First-principles data

We ran hybrid DFT (HSE06) on GaAlNi6Si4 (space group P6/mmm) (remark: without LO-TO splitting) and found that its highest zone-center phonon is 454 cm-1.
When Hf6Ta (space group I4/mmm) is calculated with DFT-PBEsol (remark: without LO-TO splitting), the highest zone-center phonon is 151 cm-1.
We ran rVV10 on C18H10Te4 (space group P-1) (remark: without LO-TO splitting) and found that its highest zone-center phonon is 3128 cm-1.
When InGaBi2 (space group P3m1) is calculated with MACE-MPA-0 (machine-learned potential) (remark: without LO-TO splitting), the highest zone-center phonon is 155 cm-1.
When Mo4Nb2W (space group R3m) is calculated with PET-OMAD-S (machine-learned potential) (remark: without LO-TO splitting), the highest zone-center phonon is 231 cm-1.
When SnCd2Pb2S5 (space group I4mm) is calculated with PET-OMAD-S (machine-learned potential) (remark: without LO-TO splitting), the highest zone-center phonon is 274 cm-1.
When AlFe2Ta (space group P4/mmm) (in the unit cell of VFe2Al) is calculated with DFT-PBEsol (remark: without LO-TO splitting), the highest zone-center phonon is 447 cm-1.
We ran MACE-MPA-0 (machine-learned potential) on Hf3CaSr2O9 (space group Pm) (remark: without LO-TO splitting) and found that its highest zone-center phonon is 770 cm-1.
We ran SevenNet-l3i5 (machine-learned potential) on PtCd4 (space group Ccce) (remark: doubtful; without LO-TO splitting) and found that its highest zone-center phonon is 168 cm-1.
We ran MACE-MPA-0 (machine-learned potential) on ZrPt3O (space group Pm-3m) (remark: without LO-TO splitting) and found that its highest zone-center phonon is 282 cm-1.
We ran PET-MAD-S 1.6 (machine-learned potential) on PbCu2SrSb2 (space group P-3m1) (remark: without LO-TO splitting) and found that its highest zone-center phonon is 187 cm-1.
When PbCu3 (space group R-3m) is calculated with PET-OMat-S (machine-learned potential) (remark: without LO-TO splitting), the highest zone-center phonon is 243 cm-1.